Computed values

Q: What does r2SCAN give for In5N2PAs2 (space group Cm, No. 8)?
A: The lattice constant a is 13.11 Å, the unit-cell parameter b is 3.973 Å, the cell length c is 9.749 Å, the crystal density is 5.927 g cm⁻³, the mean nearest-neighbour distance is 2.340 Å and the β angle of the conventional unit cell is 120.2 degrees.